At the r²SCAN with semicore states level, a Ga atom (bonded to 4 O at 1.83 to 1.91 Å) in InGaZnO4 (amorphous, low density, 5.53 g/cm³) (no defects, quench #5) (remark: such values missed their lab check; a learned potential made the glass) shows a quadrupole coupling C_Q of ⁷¹Ga of 23.6 MHz.

According to optB88-vdW//rev-vdW-DF2, the reaction AlCpCl* → Al(Cp)* + Cl* on Al/Sc-terminated Al3Sc(111) (remark: the same calculation in rev-vdW-DF2 missed its lab check) has an activation barrier from the adsorbed reactant of 0.20 eV.

At the r²SCAN ΔSCF on r²SCAN+rVV10 geometries level, a Cl atom (in AlCl2; bonded to Al, and to Zr of the surface) of reacted AlCl3 (split into AlCl2 (on O and Zr) and Cl (on Zr)) on pristine (-111) facet of m-ZrO2 (θ = 0.75 nm⁻²) (remark: not checked against measurements; other products may be lower) shows a core-level Cl 2p3/2 binding-energy shift (relative to Cl bonded to Al in gaseous AlCl3) of -2.13 eV, an initial-state part of the Cl 2p3/2 shift (relative to Cl bonded to Al in gaseous AlCl3) of -0.59 eV and a final-state (screening) part of the Cl 2p3/2 shift (relative to Cl bonded to Al in gaseous AlCl3) of -1.54 eV.

At the RPBE//rev-vdW-DF2 level, the Cl-transfer step from adsorbed IrCl3 to the Ir(111) surface, IrCl3* → IrCl2* + Cl* (remark: it probably has a faster way to split) shows an activation barrier from the adsorbed reactant of 0.43 eV and an energy of the transition state relative to the gas-phase reactant of -2.62 eV.

At the r²SCAN-D4/SMD//B3LYP-D4 level, the aqueous cleavage of the B-F bond of [B(OH)F2-F]⁻ by acid hydrolysis with H3O⁺ (3 further explicit waters, etchant at 1 mol/L, dissociative path) (remark: this method missed its lab check; rough, as its top isn't a saddle) shows a Gibbs energy barrier at 25 °C (largest rise from the reactants or any minimum reached first) of 65.7 kJ/mol and a log10 of the Eyring rate per bond in s⁻¹ (25 °C, 1 mol/L of etchant) of 1.3.

According to RPBE//rev-vdW-DF2, cyclo[CCHCHCHCHCH]* + * → cyclo[CCHCHCCHCH]* + H* over W(110) (remark: not checked against measurements) has a reaction energy (each species adsorbed separately) of -0.05 eV.

At the PBE0-D3(BJ) level, the gas-phase reaction Ge(OEt)4 + NH3 → Ge(NH2)(OEt)3 + EtOH (remark: not checked against measurements) shows a reaction enthalpy at 298 K of 23.7 kJ/mol and a reaction entropy at 298 K and 1 bar of 36 J/(mol K).

At the CCSD(T)//ωB97X-D3(BJ) level, the gas-phase dissociative ionization e⁻ + IrMe(CO)2 → IrMe(CO) + CO⁺ + 2 e⁻ (remark: not checked against measurements) shows a thermochemical threshold energy at 0 K of 15.89 eV.

According to PBE0-D3(BJ), the gas-phase reaction SnH2 → SnH + H (remark: spin-orbit coupling is treated only roughly) has a bond dissociation enthalpy at 298 K of 244.2 kJ/mol and a reaction entropy at 298 K and 1 bar of 98 J/(mol K).

According to r²SCAN+rVV10, the etch step *HfCl + *O + HCl(g) → *HfCl-Cl + *O-H (HCl splitting its H-Cl bond; once the site has reacted with 1 HCl) on bare a-HfO2 (cell area 1.19 nm²) (remark: one patch of a glass that a learned potential made) has a zero-point correction to the adsorption energy before reaction of 0.05 eV.

According to r²SCAN+rVV10, monoclinic ZrO2 (P21/c) with compensating vacancies on 3.12% of the O sites and 12.5 cat.% Al successively filling adjacent cation planes perpendicular to the b axis of the polar phase (variable-cell relaxation to zero stress, Zr28Al4O62 supercell) (remark: not checked against measurements; the monoclinic phase is strongly distorted) has a mean optical permittivity of 4.60.

According to r²SCAN+rVV10//rev-vdW-DF2, PtSi(011) (axes b < a < c), Si-terminated, with an atomic F adlayer (A = 1.58 nm²) (remark: not checked against measurements; lies above a mixture of thinner and denser layers in rev-vdW-DF2; may be far too high, as forms that rebuild the surface were set aside) has a mean formation energy per adsorbate (5.7 per nm², against F2(g)) of -4.70 eV.

At the CCSD(T)//ωB97X-D3(BJ) level, gaseous Pd(PF3) (name: (trifluorophosphine)palladium) (remark: not checked against measurements) shows a vertical ionization energy of 8.94 eV, an adiabatic ionization energy of 8.58 eV, a vertical electron affinity of 0.66 eV, an adiabatic electron affinity of 0.76 eV and an anion vertical detachment energy of 0.86 eV.

At the r²SCAN+rVV10 level, ZrO2 in the tetragonal P42/nmc structure with Lu replacing 6.25% of the cations, charge-balanced by vacancies on 1.56% of the O sites (on a (111) polar-phase template at +2% epitaxial strain, in its own energetically favored orientation, one Zr30Lu2O63 quasirandom configuration) (remark: the tetragonal cell is distorted, and is tetragonal only on average) shows a mean Born effective charge of Lu of 3.95 e, a mean Born effective charge of Zr of 5.35 e and a mean Born effective charge of O of -2.67 e.

At the PBEsol level, the (023) twin boundary in C54-phase TiSi2 (in the a<b<c setting) (remark: not checked against measurements) shows a work of separation of 3.04 J/m².

According to r²SCAN molecular dynamics, the recoil ejection of Br from the surface of initially clean Si(100)-p(2×2) (asymmetric dimers) with 1.7 HBr/nm² added (outward normal impulse on an outermost bromine atom bound to 1 surface silicon atom, 1.18 nm² simulation cell at 0 K) (remark: this method missed its lab check on differences between elements' cohesive energies; from the kinematics of one elastic head-on hit from behind, so not a sputtering threshold) has a minimum He ion energy to give the threshold recoil of 26.4 eV, a minimum Ne ion energy to give the threshold recoil of 7.44 eV, a minimum Ar ion energy to give the threshold recoil of 5.39 eV, a minimum Kr ion energy to give the threshold recoil of 4.79 eV, a minimum Xe ion energy to give the threshold recoil of 5.09 eV and a minimum electron energy to give the threshold recoil of 152 keV.